First-principles data

[SevenNet-0 (machine-learned potential)] Co-Pt-Ni compound CoPt2Ni in No. 12: mean atomic volume = 13.5 Å3/atom
[PBEsol] Mg-Sc-Fe compound Mg3Sc2Fe in No. 123: mean atomic volume = 19.9 Å3/atom